According to MACE-MPA-0 (machine-learned potential), Fe1 Ni1 Se2 (P-3m1, trigonal) (remark: without LO-TO splitting) has a top optical phonon of 170 cm⁻¹.

According to DFT (PBE), Hf1 N3 Zr2 (Immm, orthorhombic) (remark: without LO-TO splitting) has a top optical phonon of 497 cm⁻¹.

At the PET-MAD-S 1.6 (machine-learned potential) level, Pb6 S3 Se2 Te1 (C2/m, monoclinic) (remark: without LO-TO splitting) shows a top optical phonon of 188 cm⁻¹.

At the DFT (PBEsol) level, Bi3 K5 Sr2 (I4/mmm, tetragonal) (remark: without LO-TO splitting) shows a top optical phonon of 127 cm⁻¹.